Calculated properties

formula & symmetry & case & method & remark & result \\
\hline
monoclinic ZrO2 & P21/c & Al on Zr's site, with the pure elements as reservoirs & rev-vdW-DF2 with HSE06 band edges & not checked against measurements & defect formation energy at mid-gap 3.33 eV; defect charge state q (E_F at midgap) -1 e \\
rhombohedral InGaZnO₄ (R3m) with Sn substituting for 25% of the Zn (3.1×10²¹ dopants per cm³) & - & gallium and zinc occupying different crystal layers, neutral dopant superlattice, r2SCAN cell parameters of the undoped host, SOC excluded & LAK on r2SCAN geometries & not checked against measurements & calculated mean energy of the Sn s level in the gap (above the valence band edge) 2.96 eV; calculated bottom of the Sn s level in the gap (above the valence band edge) 2.44 eV; calculated top of the Sn s level in the gap (above the valence band edge) 3.18 eV; filling of the Sn s level in the gap 100 %; share on Sn of the Sn s level in the gap 31 % \\
gas-phase ion-pair formation e⁻ + SiH2(tBu) → SiH2⁻ + tBu⁺ + e⁻ & - & - & CCSD(T)//ωB97X-D3(BJ) & not checked against measurements & thermochemical threshold E_th(0 K) 8.10 eV \\
Cu₂O(100) with 5.6×10¹⁴ cm⁻² bridging OH (copper native oxide model) & - & reaction O-H* + RuCp2 → O-Ru(C5H5)* + CpH (RuCp2 = bis(cyclopentadienyl)ruthenium), surface cell area 1.43 nm² & HSE06-D3(BJ)//r2SCAN+rVV10 & r2SCAN+rVV10 missed its lab check on barriers & activation barrier from the adsorbed state 2.42 eV; E_TS relative to the separated reactants 1.48 eV \\
fcc rhodium metal & - & substitutional molybdenum impurity next to a single vacancy, in the most stable geometry along its diffusion pathway & r2SCAN & the same calculation in PBEsol missed its lab check & P_min, lowest principal value of the elastic dipole tensor P_ij (P > 0 for expansion) -6.0 eV; P_2, elastic dipole tensor eigenvalue with P_1 ≤ P_2 ≤ P_3 (positive for expansion) -6.0 eV; highest principal component of the elastic dipole tensor, P_max (positive for expansion of the host) -5.8 eV \\
Pca2₁ HfO₂ & - & (101) film, +1% biaxial strain, homogeneous switching via Pbcm with O crossing the cation planes & HSE06 on r2SCAN+rVV10 geometries & not checked against measurements & polarization reversal barrier 213.9 meV per formula unit \\
the gas-phase reaction Ir(EtCp)(chd) → Ir(chd) + EtCp & - & chd: 1,3-cyclohexadiene & ωB97M(2)//PBE0-D3(BJ) & not checked against measurements & Δ_rH(298 K) 560.0 kJ/mol \\
α-cristobalite SiO2(101) with 4.9 NH2 per nm² & - & reaction N-H* + InMe3 → N-InMe2* + CH4 (first ligand exchange), 1.63 nm² cell & RPBE//r2SCAN+rVV10 & not checked against measurements; the surface is metastable, as it has a lower form & E_ads before reaction (negative = bound) -0.21 eV; reaction energy with reactants and products at infinite separation -0.39 eV; E(separated products) − E(separated reactants) at the best site found -0.64 eV; ΔE (separated reactants → adsorbed products, before desorption) -0.26 eV; volatile by-product desorption energy -0.13 eV \\
0.5 ML O(3-fold hollow)/Mo(110)-(2×1) & - & C atom (in C6H18N3Ti; bonded to 3 H and N; one of 6 alike) of the adsorbed product of the step Ti(NMe2)4 → Ti(NMe2)3* + NMe2*, θ = 0.89 nm⁻² & r2SCAN ΔSCF on r2SCAN+rVV10 geometries & its lab check passed, but had no case like this; the product may have lower forms & E_B(C 1s) (E_F = 0, calibrated to one experimental line) 285.38 eV \\
Si₀.₅Ge₀.₅(100)(2×1) surface with one hydrogen atom bonded to each end of every dimer & - & surface Ge atom (bonded to H and 2 Ge, and to Si of the adsorbate; 0.1 Å above the adsorbate-free surface's top heavy atom) beside reacted SiF2 (inserted into a surface Ge-Si bond), θ = 0.82 nm⁻² & HSE06 ΔSCF on r2SCAN+rVV10 geometries & its lab check passed, but had no case like this; one random arrangement of the alloy; a 3p hole stands in for the 3d one; other products may be lower & Ge 3d5/2 core-electron binding energy (CEBE) from the adsorbate-free substrate's vacuum level on a scale anchored to one measured line 33.94 eV; Ge 3d5/2 BE shift from the substrate signal 0.25 eV \\
Fd-3m Ge_(1−x)Tl_x with x = 1.56% (6.8×10²⁰ substitutional Tl atoms per cm³) & - & non-SOC calculation, ordered array of neutral impurities, host at its undoped r2SCAN lattice constants, conduction band edge defined at L & TASK on r2SCAN geometries & not checked against measurements & no. of itinerant holes per dopant atom 1 \\
amorphous InGaZnO4 (cooled at 270 K/ps) & - & O atom (bonded to 1 In, 1 Ga and 1 Zn; 2.70 Å from the defect) at an O vacancy holding one H (charge +1; as H on metal; the missing O was bonded to 1 In, 1 Ga and 2 Zn; nearest metals Ga at 1.9 Å, Zn at 2.0 Å, In at 2.1 Å, Zn at 2.6 Å and Ga at 3.5 Å) & HSE06 on r2SCAN geometries & such values missed their lab check; a learned potential made the glass & ¹⁷O quadrupolar coupling constant C_Q 4.79 MHz \\